Computed values

Crystal  Space group  Case  Functional  Remark  Percentage of ballistic conductance due to states more than 75% localized within 5 Å of the surface [%]
tetragonal tantalum phosphide (TaP)  I4_1md, #109  self-supporting film (orientation (001), thickness 2.85 nm), asymmetric slab of 20 atomic layers, Ta-terminated top surface, T = 300 K, transport along the higher-conductance in-plane <100> direction, projected onto atomic spheres  DFT (r2SCAN)  magnetic here, unlike the bulk, perhaps spuriously; functionals differ widely on its moments  48
tetragonal Ru-Al compound Ru2Al3  I4/mmm, #139  self-supporting film (orientation (001), thickness 2.86 nm), 20-atomic-layer slab, Al-terminated on both sides, unrelaxed spacing of 1.26 Å to the subsurface Ru layer, T = 300 K, transport along [010], projected onto atomic spheres  DFT (r2SCAN)  -  22